PBEsol on rescaled r²SCAN geometries gives cleavage through a sheet of Be on Ir sites in the (111) plane of Ir [Fm-3m] (3.91 Be per nm² or 1 per 4 primitive cells of the plane, neutral cell, cut between atomic planes 2.22 Å apart) (remark: not checked against measurements) a relaxed work of separation (both faces together) of 5.42 J/m².
RPBE//rev-vdW-DF2 gives Ni(dmap)2 adsorbed on Al/Ni-terminated NiAl(110) precovered with 21.9 Ni per nm² (1.64 nm² cell, dmap: 1-dimethylamino-2-propoxide) (remark: the same calculation in rev-vdW-DF2 missed its lab check on clean surfaces; may include the slab's own magnetism; it binds differently on the clean surface) a change in adsorption energy from the clean surface (positive if weaker) of -0.22 eV.
r²SCAN+rVV10 on rescaled r²SCAN geometries predicts that an I_{i} center in Al3Ni2 [No. 164] (lowest-energy site, I referenced to HI with H2 as by-product) (remark: not checked against measurements; the lowest interstitial has a host atom off its site, which may take a high barrier to reach; in the undisturbed crystal it would dissolve less, bind to vacancies much more strongly and perhaps move faster) has a solution energy (without zero-point energy) of 4.20 eV and a solution energy (with zero-point energy from r2SCAN) of 4.22 eV.
PBEsol on HSE06 geometries gives an O vacancy with added H (charge +3; 1.4 Å into the amorphous SiO2 from the interface; nearest its centre are H at 0.0 Å, O at 1.0 Å and O at 1.8 Å) in a stack of orthorhombic Hf0.5Zr0.5O2(100) on amorphous SiO2 (remark: atoms' shifts narrowly missed their lab check; one small model of the interface; the alloy is an ordered stand-in; includes a wider rearrangement of the stack; atoms move off their sites; the passivant doesn't stay bonded at the defect) an initial-state O 1s binding-energy shift caused by the defect (one atom 1.0 Å from the defect's centre) of 1.55 eV, an initial-state O 1s binding-energy shift caused by the defect (one atom 1.8 Å from the defect's centre) of 1.01 eV, an initial-state Si 2p binding-energy shift caused by the defect (one atom 2.5 Å from the defect's centre) of 1.46 eV, an initial-state O 1s binding-energy shift caused by the defect (one atom 2.5 Å from the defect's centre) of 0.90 eV, an initial-state O 1s binding-energy shift caused by the defect (one atom 2.7 Å from the defect's centre, the lower in value of 2 sorts there) of 0.72 eV and an initial-state O 1s binding-energy shift caused by the defect (one atom 2.7 Å from the defect's centre, the higher in value of 2 sorts there) of 1.14 eV.
r2SCAN gives heavily doped BAs (F-43m) with 1.56% substitution of B by Ge ([Ge] = 5.7×10²⁰ cm⁻³) (regularly spaced neutral dopants, constrained to the pristine r2SCAN cell, no SO coupling) (remark: not checked against measurements) a Fermi level above the conduction band edge of 0.168 eV.
r2SCAN predicts that an In vacancy near the interface of pseudomorphic In0.5Ga0.5As on InP(001) (5.1 Å into the In0.5Ga0.5As from interface 1, at a site bonded to 4 As) (remark: one site in one model; shallow levels aren't counted; the defect moves or rebonds away from this site) has a stable charge across the gap of In0.5Ga0.5As of 1 e.
r2SCAN gives an extra Ge atom in amorphous W39Si23N38 (relaxed from the largest voids, mean over sites) (remark: not checked against measurements; a learned potential made the glass; the glass settled further at some sites) a solution energy (against bulk Ge) of 0.97 eV.
PBEsol gives an isolated S atom adsorbed on the basal plane of single-layer 1T-PtS2 (remark: not checked against measurements) an adsorption energy from the free atom (negative if bound) of -2.678 eV.
r2SCAN predicts that an O atom (bonded to 3 In and 1 Zn; 2.75 Å from the defect) at interstitial H (charge -1; as H on metal; nearest metals In at 1.9 Å, In at 2.0 Å, In at 3.0 Å, Zn at 3.5 Å and Zn at 3.6 Å) in amorphous In-Ga-Zn oxide (In:Ga:Zn = 2:1:3) (remark: not checked against measurements; a learned potential made the glass; usually not the lowest form at this charge; includes a lasting rearrangement of the glass; without the cell's charged background, about 0.2 eV higher per unit of positive charge; with the core hole its sign may differ) has an initial-state O 1s binding-energy shift (relative to its element's mean in the defect-free film) of 0.04 eV and an initial-state O 1s binding-energy shift (relative to the same atom without the defect) of 0.09 eV.
rev-vdW-DF2 predicts that AlI adsorbed on Al/Cu-terminated η2-CuAl(001) (axes b < c < a) has a shortest bond from adsorbate Al to surface Al of 2.57 Å, a shortest bond from adsorbate Al to surface Cu of 2.81 Å, a shortest bond from adsorbate I to surface Al of 2.81 Å and a Al-I bond length within the adsorbate of 2.74 Å.
HISS predicts that a Sb_{Zn} center in TeZn (total magnetization (μB): 1 for q = 0, 0 for q = -1) (remark: such values missed their lab check) has a vertical emission energy if radiative (electron capture at charge 0) of 0.35 eV, a vertical photoionization energy (electron release from charge -1) of 1.64 eV, a vertical emission energy if radiative (hole capture at charge -1) of 1.00 eV and a vertical photoionization energy (hole release from charge 0) of 2.28 eV.
PBEsol + Landauer transport gives the bcc Mo(001)/O/bcc Mo(001) junction with 45.3 O atoms per nm² (stack order bottom → top, close-packed rows ∥) (remark: the same calculation in r2SCAN missed its lab check on sharp joins of pure metals; an idealized interface; its magnetic state is unsure; a lower structure may exist) a specific resistance of one spin channel alone (spin up) of 31.9 fΩ m² and a specific resistance of one spin channel alone (spin down) of 15.8 fΩ m².
DD-PBE0 on HSE06 geometries gives the (Li_{i}–Ag_{Zn}) defect complex in OZn (charge +1, spin 1/2, about Cs symmetry, nucleus: Zn with 4 O at 1.95 to 1.99 Å, 2.97 Å from the atom with the most spin, mean of 2 alike) a quadrupole coupling eQVzz/h of ⁶⁷Zn of -8.06 MHz and a net spin on the atom (in its Voronoi cell) of 0.005 electrons.
r²SCAN on r²SCAN+rVV10 geometries gives V_O at the 180° (010) domain wall in orthorhombic Pca2_1 HfO2 (with the tetragonal pattern kept and the polar layers in register, at -2% biaxial strain across the polar axis, charge +2, defect at (0.25, 0.75, 0.25) of the non-polar parent's cell, 3-fold O site, one defect per 52 Å² of wall) (remark: not checked against measurements; the two domains differ here, though by symmetry they shouldn't; the periodic cell distorts the wall's potential step; uncorrected for its images' field, which can attract the wall) a size of its energy difference between the two domains of 0.024 eV.
r²SCAN on HSE06 geometries gives a Re_{Al} center in AlN (charge -1, spin 5/2, about C3v symmetry, nucleus: Al with 4 N at 1.85 to 1.90 Å, 3.02 Å from the atom with the most spin, mean of 9 alike) (remark: the isotropic part lacks core polarization) an isotropic ²⁷Al hyperfine coupling a of 3.31 MHz and an axial ²⁷Al hyperfine coupling b (A∥ = a + 2b) of -0.42 MHz.
r2SCAN predicts that the arsenic vacancy with 2 added hydrogen atoms near the interface of Al2O3 on Ga-terminated GaAs(001) (1.7 Å beneath interface 1 in GaAs, upper cation-terminated (001) GaAs–Al2O3 interface) (remark: one site in one model; includes a wider rearrangement of the stack; the same calculation in HSE06 missed its lab check) has a transition level above valence band of GaAs (+1/0) of 0.07 eV and a transition level above valence band of GaAs (0/-1) of 0.21 eV.
HISS gives a-InGaZnO (In:Ga:Zn = 5:1:3) with one O atom replaced by F (O site with d(O–Ga) = 1.92 Å, d(O–Zn) = 2.14 Å and d(O–In) = 2.26, 2.28 Å in the defect-free cell, ε_F at CBM, μ = ½E(F2) and ½E(O2)) (remark: a learned potential made the glass; not checked against measurements; one site in one model) a formation energy (charge +1) of -0.81 eV.
r²SCAN+rVV10 gives the band of the rock of NH2 bonded to Si (the lower in wavenumber of 2 such; one mode per cell) at the reacting site after the step N-H* + HfCl4 → N-HfCl3* + HCl on amorphous Si3N4 with 4.3 NH2/nm² and 4.3 NH/nm² (computational cell 1.2 nm² in area) (remark: such values missed their lab check in r2SCAN+rVV10; one small patch, and a learned potential made the glass; the product may have lower forms) a harmonic wavenumber of 847 cm-1.
r2SCAN predicts that a freestanding 1.69 nm (111) film of HfN [No. 225] (13 atomic planes thick, hafnium outermost on each side) (remark: this method missed its lab check on elements' work functions; magnetic here, unlike the bulk, perhaps spuriously) has a work function of 4.52 eV.
r²SCAN-D4/SMD//B3LYP-D4 predicts that the reaction of Si(OSiH3)2(OH)–OH (model compound for SiO2) with H3PO4 and the H3O⁺ ion that cleaves the Si–O linkage in water (microsolvated by 3 additional H2O, c(preassociated etchant) = 1 mol/L, associative path) (remark: this method missed its lab check; the change with temperature is unreliable) has a log10 of the Eyring rate per bond in s⁻¹ (80 °C, 1 mol/L of preassociated etchant) of 0.2 and a log10 of the Eyring rate per bond in s⁻¹ (160 °C, 1 mol/L of preassociated etchant) of 0.6.
LAK ΔSCF on r²SCAN geometries gives the O atom (of those within 4 Å) whose 1s level changes most at an O vacancy holding one H (charge -1; with two electrons trapped on metals) in reduced-density amorphous InGaZnO4 (ρ = 5.53 g cm⁻³) (remark: not checked against measurements; a learned potential made the glass; some sites may ionize in a larger cell; some sites aren't minima in HSE06; some sites include a lasting rearrangement of the glass; most sites are probably less stable than at charge +1) a scatter (1σ) of the core-level O 1s binding-energy shift (over 29 sites) of 0.56 eV.
r²SCAN on r²SCAN+rVV10 geometries predicts that a C atom (bonded to H and 2 C, and to Ta of the surface; one of 2 alike) of intact adsorbed thiophene on clean (100) facet of the cubic polymorph of TaN (distorted structure) (θ = 0.65 nm⁻²) (remark: the thin slab distorts; the surface is metastable, as it has a lower form) has a Bader charge of C (ground state) of -0.14 e, a Bader charge of C (with the core hole, counting its charge) of -1.29 e and an adsorbate's gain of Bader electrons with the core hole (which overstates the charge transfer) of 0.76.
HSE06 on r²SCAN geometries gives an O atom (bonded to 3 Ga at 1.89 to 1.97 Å) in amorphous oxide of Ga and Zn in the atomic ratio 5:1 (non-defective cell, melt-quench realization 5) (remark: such values missed their lab check; a learned potential made the glass) a quadrupole coupling C_Q of ¹⁷O of 5.78 MHz.
r²SCAN+rVV10//rev-vdW-DF2 gives the reaction SiH3CH3* → CH3* + SiH3* on Ni/Si-terminated NiSi(111) precovered with 1.9 Me-amd per nm² (1.54 nm² cell, Me-amd: N,N'-dimethylacetamidinate) (remark: the same calculation in rev-vdW-DF2 missed its lab check on clean surfaces' barriers; the barrier may be too high, as the path starts above the reactants' lowest state; the layer rearranges into a higher form than its reference, and a lower one may exist; the search may have missed a lower arrangement of the layer; only an estimate, as no saddle converged) an activation barrier from the adsorbed reactant of 1.72 eV and an energy of the transition state relative to the gas-phase reactant of 1.34 eV.
RPBE ΔSCF on r²SCAN+rVV10 geometries gives a Cl atom (in Cl4W; bonded to W, and to Ru of the surface) of reacted WCl6 (split into Cl4W (on O and Ru) and 2 × Cl (on Ru)) on Ru(0001)-(2×2) with 0.25 ML of O in hcp sites (θ = 0.99 nm⁻²) (remark: not checked against measurements; other products may be lower) a core-level Cl 2p3/2 binding-energy shift (relative to Cl bonded to W in gaseous WCl6, after adding the adsorbate-free surface's work function) of -1.44 eV.
LAK on r²SCAN geometries predicts that 0.781 at.% Ti-substituted Si (Fd-3m, impurity density 3.9×10²⁰ cm⁻³) (regularly spaced neutral dopants, constrained to the pristine r2SCAN cell, no SO coupling) (remark: not checked against measurements) has a shift of the valence band edge on doping (aligned at the host's cores) of -0.043 eV, a spectral weight kept by the valence band edge of 95 %, a share of the valence band edge on Ti of 6.2 %, a shift of the conduction band edge on doping (aligned at the host's cores) of -0.114 eV, a spectral weight kept by the conduction band edge of 52 % and a share of the conduction band edge on Ti of 55 %.
rev-vdW-DF2 predicts that SiH2I2* → SiHI2* + H* on the Si-terminated tetragonal MoSi2(112) surface with 9.7 CO/nm² preadsorbed (slab area 1.24 × 10⁻¹⁴ cm² per cell) (remark: the layer has a lower arrangement that the search missed; the surface itself rearranges; counts from the reactant's rearranged layer; the top may be too high, as its layer is in a higher form than the reactant's; may include a further rebuilding of the surface) has a Si-H distance in the transition state (breaking bond) of 2.17 Å, a magnitude of the transition state's imaginary frequency (rigid slab) of 686 cm-1, a net Bader charge on the adsorbate in the transition state of -0.38 e and a zero-point correction to the forward barrier of -0.09 eV.
r²SCAN on r²SCAN+rVV10 geometries gives a surface Al atom (bonded to 6 Ru and 3 Al, and to Ni of the adsorbate; 0.1 Å below the adsorbate-free surface's top heavy atom; one of 2 alike) beside intact adsorbed NiCp2 on bare RuAl (110) substrate (θ = 1.00 nm⁻²) (remark: partly dissociated, with a bond stretched by over 18%) a Bader charge of Al (ground state) of 1.83 e and a Bader charge of Al (with the core hole, counting its charge) of 0.37 e.
PBEsol on r²SCAN geometries predicts that substitutional Ga on the Ti site in amorphous TiSi (avg. over sites) (remark: not checked against measurements; a learned potential made the glass; some hops end in hardly any well; some hops differ from the host atom's; only 2 sites gave a value; sites were chosen for an easy hop of the host's atom) has an activation energy of the vacancy hop relative to Ti's own (barrier difference less binding) of -0.54 eV.
optB88-vdW//rev-vdW-DF2 predicts that the reaction Ni(iPr-dad)2(g) + 5 CH3OH(g) → Ni(s) + 4 HCN(g) + 5 CO(g) + 12 CH4(g) (iPr-dad: 1,4-diisopropyl-1,4-diazabutadiene) (remark: this method missed its lab check, putting depositions too far uphill) has an electronic reaction energy of 4.39 eV, a reaction free energy with each gas at 1 bar (200 °C) of -7.80 eV, a reaction free energy with each gas at 1 bar (300 °C) of -10.02 eV and a reaction free energy with each gas at 1 bar (400 °C) of -12.22 eV.
PBEsol on r²SCAN+rVV10 geometries predicts that Ca-substituted rocksalt BaO (2 Ca_Ba per 16-f.u. cell) (one quasi-random cell, stress-free, space group Fmmm, pseudocubic axes a ≤ b ≤ c) (remark: not checked against measurements; its symmetry isn't settled) has a mean Born effective charge of Ca along a of 2.37 e, a mean Born effective charge of Ca along b of 2.33 e, a mean Born effective charge of Ca along c of 2.33 e, a mean Born effective charge of Ba along a of 2.77 e, a mean Born effective charge of Ba along b of 2.78 e and a mean Born effective charge of Ba along c of 2.78 e.
r2SCAN predicts that an extra Ti atom in amorphous HfO2 (charge +4, mean over cells' lowest sites) (remark: this method missed its lab check; a learned potential made the glass) has a distance from Ti to its nearest atom of 1.80 Å.